Computed values

According to r2SCAN meta-GGA, P at the Σ7 (21-30)[0001] symmetric tilt grain boundary in hcp Ru (substituting on the most open Ru site, one solute atom per 0.61 nm²) (remark: this method missed its lab check) has a segregation energy relative to a substitutional site in bulk Ru (negative = favorable segregation) of -0.76 eV.